gas-phase reaction Ga(C2H5)3 + CH3SH → Ga(C2H5)2(CH3S) + C2H6 / transition-state theory with Eckart tunneling on r²SCAN-D4//ωB97X-D3(BJ) (remark: the same calculation in ωB97M-V missed its lab check on rates) / log10 k at 100 °C (high-pressure limit, k in cm³ molecule⁻¹ s⁻¹): -16.8 / log10 k at 200 °C (high-pressure limit, k in cm³ molecule⁻¹ s⁻¹): -16.4 / log10 k at 300 °C (high-pressure limit, k in cm³ molecule⁻¹ s⁻¹): -16.1 / log10 k at 400 °C (high-pressure limit, k in cm³ molecule⁻¹ s⁻¹): -15.9
gas-phase protolysis Pt(MeCp)(CH3)F2 + HF → Pt(MeCp)F3 + CH4 / transition-state theory with Eckart tunneling on PBE0-D3(BJ)//ωB97X-D3(BJ) (remark: the same calculation in ωB97M-V missed its lab check on rates) / log10 k at 100 °C (high-pressure limit, k in cm³ molecule⁻¹ s⁻¹): -34.4 / log10 k at 200 °C (high-pressure limit, k in cm³ molecule⁻¹ s⁻¹): -29.9 / log10 k at 300 °C (high-pressure limit, k in cm³ molecule⁻¹ s⁻¹): -27.0 / log10 k at 400 °C (high-pressure limit, k in cm³ molecule⁻¹ s⁻¹): -24.8